Simulation summary

[r2SCAN] monoclinic intermetallic CaLa5Ir4 in C2/m, monoclinic: permittivity at 633 nm (ε1) = 7.1, permittivity at 633 nm (ε2) = 17